DFT results

r²SCAN gives CaLa2SnO6 (R-3, #148) a Sn–O nearest-neighbor distance of 2.07 Å, a Ca–O nearest-neighbor distance of 2.30 Å and a La–O nearest-neighbor distance of 2.36 Å.